1. ordered Ba₀.₂₅Ca₀.₇₅Se (space group P4/mmm, No. 123), (1 1 0)-oriented surface, 9.2 Å film: r²SCAN ionization potential (IP) 4.54 eV
2. V₁₀Mn (space group C2/m, No. 12), (1 0 0)-oriented surface, 13.7 Å film: DFT-LDA calculated bandgap energy 0.00 eV
3. Sc₃RhPt₃ (space group R-3, No. 148), Zr-for-Sc substitution, 3.33% Zr: GGA-PBEsol DOS near E_F (about ±0.4 eV) 0.509 states/eV per atom
4. YIn₃N₄ (space group Pm-3m, No. 221), neutral Y vacancy, 32-atom cell: r²SCAN average outward breathing displacement of the defect's nearest neighbours 0.063 Å, greatest distance moved by any host atom 0.066 Å
5. Zr₄NiGe (space group I422, No. 97): HSEsol DOS near E_F (about ±0.2 eV) 0.839 states/eV per atom
6. BaMgIn₃Ga (space group P3m1, No. 156): MACE-MPA-0 (machine-learned potential) average volume per atom 28.1 Å³/atom
7. In₆Bi₂SbSe₃ (space group C2/m, No. 12): GGA-PBEsol transverse elastic wave velocity in the polycrystal 1.822 km/s, θ_D from the mean sound velocity 202.7 K
8. LaScPd₂Ga₂ (space group P-3m1, No. 164), (10-10)-oriented surface, 11.5 Å film: r²SCAN work function 4.33 eV
9. Pd₂B (space group Pnnm, No. 58), (0 1 0)-oriented surface, 5.1 Å film: SG4 calculated bandgap energy 0.00 eV
10. GdOs₂Si₂ (space group I4/mmm, No. 139), (1 0 0)-oriented surface, 4.1 Å film: HSE work function 4.50 eV
11. In4Ga2P3As3 (space group Pm), neutral In-on-Ga antisite (next to 1 As and 3 P), 24-atom cell, from the pure elements: SevenNet-l3i5 (machine-learned potential) energy of formation 0.20 eV
12. Ca₄Zn₃Sn (space group R-3m, No. 166), (10-10)-oriented surface, 4.5 Å film: r²SCAN surface energy γ 0.77 J/m²
13. MgSnSb2 (space group I-42d), (110) surface, 4.6 Å film: HSE average nearest-neighbor distance 2.738 Å, slab thickness between the outermost nuclei 3.305 Å, minimum interatomic distance 2.719 Å
14. Fe5Al6 (space group Immm): GGA-PBEsol DOS near E_F (about ±0.4 eV) 0.881 states/eV per atom, spin polarization near the Fermi level -42.86 %, largest atomic spin magnetic moment 1.770 μ_B
15. ZrNb₂C₂ (space group Immm, No. 71), (1 0 0)-oriented surface, 6.4 Å film: r²SCAN+SOC surface energy γ 3.23 J/m²
16. CoPt₃ (space group Pm-3m, No. 221), Na-for-Pt substitution, 1 in 24: GGA-PBEsol DOS near E_F (about ±0.4 eV) 1.283 states/eV per atom, spin polarization near the Fermi level -45.23 %, net spin magnetisation per cell 21.55 μ_B, largest atomic spin magnetic moment 1.918 μ_B